H_i defect in amorphous Ga-Zn oxide, cation ratio Ga:Zn = 2:1, realization no. 2 of the 168-atom cell
functional: r²SCAN + transition-state theory
remark: a learned potential made the glass; the activation energy is too high, to judge by measurements
log10 of the defect diffusion coefficient in cm²/s at 100 °C, with the Fermi level at the CBM and trapping at charge -1: -16.3
log10 of the defect diffusion coefficient in cm²/s at 200 °C, with the Fermi level at the CBM and trapping at charge -1: -13.2
log10 of the defect diffusion coefficient in cm²/s at 300 °C, with the Fermi level at the CBM and trapping at charge -1: -11.2
log10 of the defect diffusion coefficient in cm²/s at 400 °C, with the Fermi level at the CBM and trapping at charge -1: -9.8